RPBE run on H diffusion along the coincidence interface of Mo(110) with N-terminated wurtzite AlN(000-1), matched at 6:5 surface cells, rotated by 19.5°, AlN strained by 1.4% and -0.6% (remark: the same calculation in r2SCAN missed its lab check; an idealized interface) finished: relative stability of substitutional H (energy above the lowest-energy H state there) = 0.13 eV, energy of interstitial H above the most favourable H configuration there = 0.00 eV